VAuGa [P4/nmm, tetragonal] by DFT-r2SCAN -> shear modulus 36.8 GPa, Young's modulus 99.8 GPa, Poisson ratio 0.36, density 11.4 g/cm³, hydrostatic bulk modulus 113 GPa, universal anisotropy index 0.76
ScMgAuGa [F-43m, cubic] by DFT-r2SCAN -> shear modulus 35.1 GPa, Young's modulus 93.1 GPa, Poisson ratio 0.33, density 7.65 g/cm³, hydrostatic bulk modulus 90.0 GPa, universal anisotropy index 2.5
La₈Rh₃Ir₂ [C2/m, monoclinic] by DFT-r2SCAN -> shear modulus 16.1 GPa, Young's modulus 42.0 GPa, Poisson ratio 0.31, density 7.29 g/cm³, hydrostatic bulk modulus 34.2 GPa, universal anisotropy index 0.34
Sc₄BiSb₂Te [P2/m, monoclinic] by r2SCAN+rVV10 -> shear modulus 42.4 GPa, Young's modulus 106 GPa, Poisson ratio 0.25, density 6.18 g/cm³, hydrostatic bulk modulus 70.3 GPa, universal anisotropy index 0.94
Pr2O3 [Ia-3] by DFT-r2SCAN -> shear modulus 49.8 GPa, Young's modulus 132 GPa, Poisson ratio 0.33, density 6.13 g/cm³, hydrostatic bulk modulus 128 GPa, universal anisotropy index 0.16 [measured: density = 6.32 g/cm³ (cubic, theoretical density)]
Y₂CoGeO₆ [P2₁/c, monoclinic] by r2SCAN+U -> shear modulus 84.4 GPa, Young's modulus 221 GPa, Poisson ratio 0.31, density 6.08 g/cm³, hydrostatic bulk modulus 189 GPa, universal anisotropy index 0.23
Sc12C5N [C2/m] by DFT-r2SCAN -> shear modulus 39.5 GPa, Young's modulus 103 GPa, Poisson ratio 0.30, density 3.23 g/cm³, hydrostatic bulk modulus 85.2 GPa, universal anisotropy index 5.9
V6Cr5Mn [Immm] by DFT-r2SCAN -> shear modulus 63.3 GPa, Young's modulus 164 GPa, Poisson ratio 0.29, density 6.76 g/cm³, hydrostatic bulk modulus 131 GPa, universal anisotropy index 0.94
Ti₃Ta₂Nb₃ [Immm, orthorhombic] by DFT-r2SCAN -> shear modulus 19.4 GPa, Young's modulus 55.4 GPa, Poisson ratio 0.43, density 9.14 g/cm³, hydrostatic bulk modulus 131 GPa, universal anisotropy index 1.0
TaFe₂B₂ [I4/mmm, tetragonal] by DFT-r2SCAN -> shear modulus 154 GPa, Young's modulus 380 GPa, Poisson ratio 0.24, density 10.5 g/cm³, hydrostatic bulk modulus 242 GPa, universal anisotropy index 1.4
LaPtGa₅ [P4/mmm, tetragonal] by DFT-r2SCAN -> shear modulus 47.6 GPa, Young's modulus 120 GPa, Poisson ratio 0.26, density 8.18 g/cm³, hydrostatic bulk modulus 84.8 GPa, universal anisotropy index 0.20
MnCr₂Se₆ [C2/m, monoclinic] by r2SCAN+rVV10 -> shear modulus 20.5 GPa, Young's modulus 53.6 GPa, Poisson ratio 0.30, density 5.71 g/cm³, hydrostatic bulk modulus 42.1 GPa, universal anisotropy index 1.7